formula & symmetry & case & functional & remark & result \\
\hline
In$_{4}$NP$_{2}$As & P3m1 & - & HSE06 & - & wavenumber of the lowest-lying optical phonon at the Brillouin zone centre (negative if imaginary) 39.52 cm^-1 \\
AuGe$_{2}$ & C2/c & - & PBEsol & - & average nearest-neighbor distance ⟨d$_{NN}$⟩ 2.630 Å; cell parameter a 7.481 Å; b 7.363 Å; unit-cell edge length c 4.992 Å; β angle of the conventional unit cell 127.4 °; average distance from the Ge site to its 5 nearest neighbors 2.705 Å \\
LaCuPdIn & R3m & - & PBEsol & - & directionally averaged resistivity–mean free path product 11.55 10⁻¹⁶ Ω m²; basal-plane resistivity scaling figure of merit (ρ$_{0λ}$) 9.572 10⁻¹⁶ Ω m²; ρ$_{0}$ × λ (∥ c) 19.67 10⁻¹⁶ Ω m²; polycrystalline Poisson's ratio ν (Hill average) 0.325; longitudinal acoustic velocity (polycrystalline average) 3.648 km s⁻¹; polycrystalline transverse sound velocity 1.859 km s⁻¹ \\
Ca2MgN2 & C2/m & -0.5% biaxial strain in the (001) plane & PBEsol & - & atomic volume 16.9 Å³/atom \\
seleninyl fluoride & Pca2$_{1}$ & under 2 GPa pressure & GW (G0W0@r²SCAN) & - & calculated band gap E$_{g}$ 6.46 eV \\
scheelite lutetium orthovanadate & - & - & r²SCAN+D3(BJ) & doubtful: it includes the strain energy of another functional's geometry & formation enthalpy -3.25 eV atom⁻¹ \\
Zr$_{6}$Si$_{2}$P & P$\bar{6}$2m & - & LDA & - & calculated band gap E$_{g}$ 0.00 eV \\
Ti$_{2}$MoS$_{4}$Se$_{2}$ & P$\bar{6}$m2 & - & HSE06+D3(BJ) & - & calculated band gap E$_{g}$ 0.00 eV \\
NbRuSi & P-6m2 & - & r²SCAN & - & formation enthalpy -0.57 eV atom⁻¹ \\
Sr$_{2}$CdSe$_{2}$F$_{2}$ & P$\bar{4}$m2 & - & LDA & - & atomic volume 21.0 Å³/atom \\
CaMgTi$_{2}$O$_{6}$ & R3 & - & rigid-ion Morse (force field) & - & Hill shear modulus 70.93 GPa; polycrystalline Young's modulus (Hill) 183.7 GPa; maximum zone-centre vibrational frequency of the computational cell 791.9 cm^-1; mixing enthalpy with respect to R$\bar{3}$ MgTiO$_{3}$ and R$\bar{3}$ CaTiO$_{3}$ 18.16 meV/atom; polycrystalline Poisson's ratio ν (Hill average) 0.295; longitudinal acoustic velocity (polycrystalline average) 8.110 km s⁻¹ \\
zinc cyanamide & R$\bar{3}$m & - & PET-OMat-S (machine-learned potential) & without LO-TO splitting & highest optical phonon frequency at Γ 2055 cm^-1 \\